Calculated properties

compound & symmetry & case & method & result & experimental value \\
\hline
KNaIn$_{2}$Te$_{4}$ & I-4, #82 & - & r2SCAN+rVV10 & magnetic moment 0.0 μB per atom & - \\
ScRhPd$_{8}$ & Amm2, #38 & - & DFT-PBE & formation energy -0.3 eV per atom & - \\
Au$_{2}$MnAl & P4/mmm, #123 & - & DFT (r2SCAN) & volume 16 Å³ per atom & - \\
tetragonal SrZrO$_{3}$ & I4/mcm, #140 & - & G0W0@r2SCAN, before the exciton & computed band gap by G0W0, before the exciton 5.81 eV & - \\
Sc4PtB2As & I4/mcm & - & DFT (r2SCAN) & volume 16 Å³ per atom & - \\
Mn4Ni9Ge3 & Pm-3m & - & r2SCAN+rVV10 & volume 12 Å³ per atom & - \\
Sr$_{2}$LaVO$_{6}$ & Cmc2$_{1}$, #36 & - & DFT (r2SCAN) & density 4.67 g/cm³; energy above competing phases 3 meV/atom; cohesive energy 6.17 eV/atom & - \\
LiVF$_{3}$ & R32, #155 & - & r2SCAN+rVV10 & rise of pressure for each kelvin at fixed volume and 300 K by r2SCAN 4.37 MPa/K & - \\
Gd2Bi4O9 & P42/mcm & - & DFT (r2SCAN) & magnetic moment 0.0 μB per atom & - \\
Yb2Be2NiSi2O10 & P21/c & - & r2SCAN+U & volume 10 Å³ per atom & - \\
NaNiO$_{2}$ & P2/c, #13 & - & r2SCAN+U & density 4.81 g/cm³; energy above competing phases 13 meV/atom & NaNiO2 (monoclinic low-temperature form, C2/m): density = 4.72 g/cm³ \\
Ba$_{2}$Si$_{5}$Se$_{12}$ & P1, #1 & - & r2SCAN+rVV10 & density 4.52 g/cm³; energy above competing phases 55 meV/atom; cohesive energy 4.10 eV/atom & - \\
Ag$_{5}$SbS$_{4}$ & Cmc2$_{1}$, #36 & - & DFT (r2SCAN) & density 6.17 g/cm³; energy above competing phases 8 meV/atom; cohesive energy 3.05 eV/atom & density = 6.2 g/cm³ (stephanite, specific gravity of mineral) \\
LaPdSbO$_{6}$ & P312, #149 & start: r²SCAN & G0W0@r2SCAN & least direct gap by G0W0 from r2SCAN 3.80 eV; excess of the least direct gap over the band gap by G0W0 from r2SCAN 0.03 eV & - \\
Mo$_{2}$SF & P-6m2, #187 & - & DFT-PBE & volume 15 Å³ per atom & - \\
VIBr$_{2}$ & P-1, #2 & - & r2SCAN+U+rVV10 & formation energy -0.9 eV per atom & - \\